Simulation summary

[r2SCAN+rVV10] Cs2Na2CeSe4 in C2/m: minimum sodium–selenium bond distance d_min = 2.75 Å, minimum cerium–selenium bond distance d_min = 2.88 Å, minimum cesium–selenium bond distance d_min = 3.58 Å
[r2SCAN] Sr3CaSn4O12 in Pm: E(VB) − E(VB−1) = 0.01 eV
[HSE06] C10H6N2O6Re2 in P21/m: calculated electronic band gap = 2.8 eV
[HSE06] RbNaPuBr6 in P-31c: calculated electronic band gap = 2.3 eV
[r2SCAN] MnRhIr3 in Cm: fractional change in magnetic moment per fractional change in volume = 1.07, bulk modulus of elasticity = 278 GPa
[r2SCAN] Gd3Sc2S7 in Cm: magnetization = 0.31 T, degree of spin polarisation at the Fermi energy = -7 %
[r2SCAN+rVV10] CdSnBi2 in I-42d: DOS at E_F = 0.041 per eV per atom
[r2SCAN] Nb4Ru5Al in P4/mmm: EFG tensor eigenvalue V_zz for Al = -1.01 ×10²¹ V/m², (V_xx − V_yy)/V_zz at the Al site = 0.00, magnitude of the Al quadrupole coupling constant = 3.59 MHz, highest Al NQR frequency = 1.08 MHz